Simulation summary

[PBEsol ΔSCF on r2SCAN geometries] 4H-SiC (space group P63mc), Ga on Si's site next to P on C's site, 4H polytype, charge 0, on the C site with 4 Si at 1.89 Å and the Si site with 4 C at 1.89 to 1.90 Å, atom: C with 3 Si at 1.84 to 1.85 Å and 1 Ga at 1.97 Å, 2.0 Å from the defect (remark: such values missed their lab check): carbon 1s core-electron binding energy minus its value at the same site in the defect-free lattice = -0.45 eV, C 1s core-level binding energy shift relative to the average over C sites in the perfect crystal = -0.42 eV
[PBEsol ΔSCF on r2SCAN+rVV10 geometries] beta-Si3N4 (0001) (clean surface), C atom (bonded to 3 H and Si; one of 3 alike) of intact adsorbed SiMe4, at a coverage of 0.67/nm² (remark: not checked against measurements; the surface is metastable, as it has a lower form; at best metastable, as a reacted form is lower): core-level C 1s binding-energy shift (relative to C bonded to 3 H and Si in gaseous SiMe4) = 0.41 eV
[r2SCAN ΔSCF on r2SCAN+rVV10 geometries] bare (110)-oriented molybdenum surface, C atom (bonded to H, 2 C and Hf, and to Mo of the surface) of intact adsorbed Hf(MeCp)2Me(OMe), at a coverage of 0.65/nm² (remark: not checked against measurements; partly dissociated, with a bond stretched by over 18%; at best metastable, as a reacted form is lower): core-level C 1s binding-energy shift (relative to C bonded to H, 2 C and Hf in gaseous Hf(MeCp)2Me(OMe), a mean over 4 such atoms, after adding the adsorbate-free surface's work function) = -0.39 eV, initial-state part of the C 1s shift (relative to C bonded to H, 2 C and Hf in gaseous Hf(MeCp)2Me(OMe), a mean over 4 such atoms, after adding the adsorbate-free surface's work function) = 1.97 eV, final-state (screening) part of the C 1s shift (relative to C bonded to H, 2 C and Hf in gaseous Hf(MeCp)2Me(OMe), a mean over 4 such atoms, after adding the adsorbate-free surface's work function) = -2.36 eV
[PBEsol ΔSCF on r2SCAN+rVV10 geometries] F/Si(100)-(2×1) (1 ML, one F per dimer atom), C atom (bonded to 3 H and C; one of 3 alike) of intact adsorbed AlEt3, at a coverage of 0.85/nm² (remark: not checked against measurements; at best metastable, as a reacted form is lower): ΔEB(C 1s) relative to C bound to 3 H and C in the free Al(C2H5)3 molecule = -0.98 eV